First-principles data

Calculations on SrZn2O3 [Immm] with vdW-DF-cx yield a formation energy from the elements of -2.08 eV atom⁻¹.
With r²SCAN-L, we obtain for GaY<sub>4</sub>Mg<sub>3</sub> [P4/mmm] a formation energy from the elements of -0.26 eV atom⁻¹.
Calculations on Pd<sub>4</sub>Y<sub>3</sub>As<sub>4</sub> [Immm] with DFT (r2SCAN) yield a formation energy from the elements of -1.10 eV atom⁻¹.
With DFT (PBEsol), we obtain for NbScP<sub>2</sub> [P4/mmm] a formation energy from the elements of -1.12 eV atom⁻¹.
With DFT (r2SCAN), we obtain for VCr<sub>2</sub>CdO<sub>6</sub> [R3] (12% unlike-species pairs, R3 ordering) a formation energy from the elements of -2.20 eV atom⁻¹.
Calculations on CuAuPtFe [I-4m2] with MACE-MPA-0 (machine-learned potential) yield a formation energy from the elements of -0.06 eV atom⁻¹.
With DFT (PBEsol), we obtain for Al<sub>2</sub>Co<sub>2</sub>RuFeTi<sub>2</sub> [P-4m2] a formation energy from the elements of -0.67 eV atom⁻¹.
With rSCAN, we obtain for TaTiYO<sub>6</sub> [P-31c] a formation energy from the elements of -3.50 eV atom⁻¹.
Calculations on Ca<sub>2</sub>TeSe<sub>2</sub> [I4/mmm] with hybrid DFT (HSE06) yield a formation energy from the elements of -1.54 eV atom⁻¹.
With OFR2, we obtain for ordered Hf<sub>0.5</sub>Zr<sub>0.5</sub>Cr<sub>2</sub> [P-3m1] (remark: doubtful: it includes the strain energy of another functional's geometry) a formation energy from the elements of 0.00 eV atom⁻¹.
With DFT (r2SCAN), we obtain for BiAgAu<sub>4</sub> [C2/m] a formation energy from the elements of 0.05 eV atom⁻¹.
Calculations on Hf<sub>6</sub>SiGe<sub>5</sub> [C2] with MS2 (remark: doubtful: it includes the strain energy of another functional's geometry) yield a formation energy from the elements of -0.71 eV atom⁻¹.
Calculations on VTaSSe<sub>3</sub> [P3m1] with r²SCAN+rVV10 yield a formation energy from the elements of -0.96 eV atom⁻¹.
With DFT (r2SCAN), we obtain for Sc2RuAu [P42/mmc] a formation energy from the elements of -0.78 eV atom⁻¹.
Calculations on GaZr<sub>2</sub>B [R-3m] with MACE-MPA-0 (machine-learned potential) yield a formation energy from the elements of -0.50 eV atom⁻¹.
With hybrid DFT (HSE06), we obtain for Na3LiB4C4 [P-6m2] a formation energy from the elements of -0.12 eV atom⁻¹.
With PET-OMat-S (machine-learned potential), we obtain for Pd<sub>2</sub>Co<sub>3</sub> [P-3m1] a formation energy from the elements of 0.07 eV atom⁻¹.
With DFT (LDA), we obtain for La4Zn4InSn3 [Pm] (remark: doubtful: it includes the strain energy of another functional's geometry) a formation energy from the elements of -0.55 eV atom⁻¹.
Calculations on VMo<sub>2</sub>Se<sub>6</sub> [C2/m] with r²SCAN+rVV10 yield a formation energy from the elements of -0.67 eV atom⁻¹.
With DFT (r2SCAN), we obtain for Ga<sub>3</sub>Y [Pm-3m] a formation energy from the elements of -0.55 eV atom⁻¹.
With hybrid DFT (HSE06), we obtain for Sc2SiSe [R-3m] a formation energy from the elements of -1.32 eV atom⁻¹.
Calculations on GaAl4P2As3 [I-4m2] with DFT (r2SCAN) yield a formation energy from the elements of -0.62 eV atom⁻¹.
Calculations on AuRuTa<sub>4</sub> [P4/mmm] with PET-OMat-S (machine-learned potential) (remark: doubtful: it relaxed to a cell whose proportions differ from the given one's by over 8%) yield a formation energy from the elements of -0.10 eV atom⁻¹.
With hybrid DFT (HSE06), we obtain for Cs<sub>2</sub>GeCl<sub>5</sub>Br [I4mm] a formation energy from the elements of -1.46 eV atom⁻¹.
Calculations on Hf<sub>5</sub>Sb<sub>4</sub> [I4/m] with hybrid DFT (HSE06) (remark: doubtful: it includes the strain energy of another functional's geometry) yield a formation energy from the elements of -0.50 eV atom⁻¹.
Calculations on HgFeRh4Al2 [P4/mmm] with DFT (PBEsol) yield a formation energy from the elements of -0.48 eV atom⁻¹.
Calculations on ScTiRuIn [P4mm] with PET-MAD-S 1.6 (machine-learned potential) yield a formation energy from the elements of -0.56 eV atom⁻¹.
Calculations on OsTiSr<sub>2</sub>O<sub>6</sub> [Fm-3m] with hybrid DFT (HSE06) yield a formation energy from the elements of -2.46 eV atom⁻¹.
Calculations on ZrSn<sub>2</sub>HfSe<sub>8</sub> [P3m1] with mBEEF (remark: doubtful: it includes the strain energy of another functional's geometry) yield a formation energy from the elements of -0.86 eV atom⁻¹.
Calculations on LaLi<sub>2</sub>SbTe<sub>3</sub>S [Pm] with hybrid DFT (HSE06) yield a formation energy from the elements of -1.12 eV atom⁻¹.
With PET-MAD-S 1.6 (machine-learned potential), we obtain for CdZn<sub>2</sub>CuSc<sub>3</sub>Si<sub>2</sub> [Amm2] a formation energy from the elements of -0.58 eV atom⁻¹.
Calculations on C<sub>17</sub>H<sub>15</sub>NO<sub>4</sub> [P1] with DFT (LDA) (remark: doubtful: it includes the strain energy of another functional's geometry) yield a formation energy from the elements of -0.18 eV atom⁻¹.